First-principles data

Task: estimate the DFT-LDA result for tetragonal Al2CO in I-42d, no. 122.
Answer: ΔHf -1.41 eV/atom

Task: estimate the PET-OMat-S (machine-learned potential) result for orthorhombic ordered Mg0.5Cd0.5Se0.25Te0.75 in Amm2, no. 38.
Answer: ΔHf -0.72 eV/atom

Q: What does r²SCAN+rVV10 give for cubic Co7Cu in Fm-3m, no. 225?
A: The ΔHf is 0.05 eV/atom.

Q: What does SevenNet-0 (machine-learned potential) give for hexagonal SnZnSe2 in P6_3mc, no. 186 (remark: doubtful: it includes the strain energy of another functional's geometry)?
A: The ΔHf is -0.43 eV/atom.

Q: What does PBEsol+D3(BJ) give for Cd2Hg2SSeTe2 in Cmm2 (remark: doubtful: it includes the strain energy of another functional's geometry)?
A: The ΔHf is -0.24 eV/atom.

Task: estimate the MS2 result for tetragonal Al2CS in P-4m2, no. 115.
Answer: ΔHf -0.64 eV/atom

Task: estimate the r²SCAN+rVV10 result for orthorhombic Li2HgGeS2Te2 in Fmm2, no. 42 (remark: doubtful: it includes the strain energy of another functional's geometry).
Answer: ΔHf -0.67 eV/atom

Task: estimate the HSE06 hybrid DFT result for Sc2Ni2GeSi in P-6m2 (remark: doubtful: it includes the strain energy of another functional's geometry).
Answer: ΔHf -0.84 eV/atom

Q: What does HSE06 hybrid DFT give for tetragonal ZrTa2Ga4 in I4/mmm, no. 139 (remark: doubtful: it includes the strain energy of another functional's geometry)?
A: The ΔHf is -0.46 eV/atom.

Q: What does DFT (PBEsol) give for rhombohedral LaCo in R-3m, no. 166?
A: The ΔHf is -0.08 eV/atom.

Task: estimate the rVV10 result for rhombohedral ScInSb2S6 in R3m, no. 160.
Answer: ΔHf -0.83 eV/atom

Task: estimate the HSE06 hybrid DFT result for cubic Mg2Sc6O in Fm-3m, no. 225.
Answer: ΔHf -0.67 eV/atom